Task: estimate the TASK result for SnHfO4 (Cmmm, no. 65).
Answer: electron effective mass 0.38 m0

Task: estimate the revPBE result for C54 TiSi2 (Fddd, no. 70) (+2.25% uniaxial strain along [010]).
Answer: average DOS within approximately ±0.2 eV of the Fermi level 0.368 states/eV per atom

Task: estimate the MACE-MPA-0 (machine-learned potential) result for CoNiRu (P3m1, no. 156).
Answer: elastic constant C44 113.4 GPa and maximum phonon frequency at Γ (simulation cell) 239.8 1/cm

Q: What does MACE-MPA-0 (machine-learned potential) give for Mo7CrN8 (Pmm2)?
A: The lowest zone-center optical phonon frequency (negative if imaginary) is 103.4 1/cm.

Q: What does r²SCAN give for Bi2RuAlO6 (R-3)?
A: The ρ_calc is 9.131 g cm⁻³, the mean nearest-neighbor separation is 2.025 Å, the lattice parameter a is 5.612 Å, the unit-cell parameter c is 12.84 Å and the mean Ru-site bond distance (CN = 6) is 2.073 Å.

Task: estimate the HSE06@PBE result for cubic K2SnCl6 (Fm-3m).
Answer: calculated band gap 3.8 eV

Task: estimate the PBEsol result for Ta2O5 (I4/mmm, no. 139).
Answer: lattice parameter a 5.252 Å, unit-cell parameter c 9.590 Å, ρ_calc 5.548 g cm⁻³, mean nearest-neighbor separation 1.909 Å, shortest O nearest-neighbour distance 1.887 Å and longest O–neighbour distance in the first coordination sphere 1.926 Å
Experiment gives Ta2O5 (orthorhombic) a density of 8.27 g/cm³.

Task: estimate the PBE result for a nanosheet of MoTiHfS6 (on the lattice of HfSnMoS6).
Answer: magnetic moment 0.2 μ_B/atom